Task: estimate the mBEEF result for the (100) face of zirconium niobium antimonide ZrNbSb (space group Pnma, no. 62) (t_film = 3.7 Å) (remark: doubtful).
Answer: density of states within about 0.2 eV of the Fermi level 0.831 states/eV per atom

Task: estimate the HSE06 result for the (110) face of gold silver antimonide AuAgSb (space group F-43m, no. 216) (t_film = 13.6 Å).
Answer: density of states within about 0.2 eV of the Fermi level 0.345 states/eV per atom